DD-RSH-CAM gives Li on Sc's site in ScAl7N8 (Cm) (an ordered alloy) a nearest-neighbour Li–N distance, charge state +4 of 1.84 Å, a Li off-site displacement, q = +4 of 0.80 Å, a nearest-neighbour Li–N distance, charge state +3 of 1.82 Å, a Li off-site displacement, q = +3 of 0.64 Å, a nearest-neighbour Li–N distance, charge state +1 of 1.87 Å and a Li off-site displacement, q = +1 of 0.06 Å.
transition-state theory with Eckart tunneling on PBE0-D3(BJ)//ωB97X-D3(BJ) predicts that the gas-phase protolysis Al(CH3)(NH2)2 + NH3 → Al(NH2)3 + CH4 (remark: the same calculation in ωB97M-V missed its lab check on rates) has a log10 k_HPL at 100 °C (k in cm³/molecule/s) of -18.4, a log10 k_HPL at 200 °C (k in cm³/molecule/s) of -17.4, a log10 k_HPL at 300 °C (k in cm³/molecule/s) of -16.6 and a log10 k_HPL at 400 °C (k in cm³/molecule/s) of -16.1.
HISS gives an O vacancy with added H near the interface of amorphous Al2O3 on amorphous SiO2 (1.2 Å into the amorphous Al2O3 from interface 2) (remark: one site in one model; the passivant doesn't stay bonded at the defect; includes a wider rearrangement of the stack; an unsure charge correction; the same calculation in HSE06 missed its lab check) an ε(+3/+1) − E_VBM, a-Al2O3 of 2.99 eV.
DFT (r2SCAN) gives Ag on Hf's site in HfZrO4 (Pc) (net spin 1 μB at charge 0 and 0 μB at charge -1) (remark: the host also self-traps holes; such barriers missed their lab check, and real ones can be far lower) a classical hole capture barrier at charge -1 from the configuration coordinate diagram of 0.00 eV and a nonradiative hole capture barrier in the Marcus approximation, charge state -1 before capture of 0.01 eV.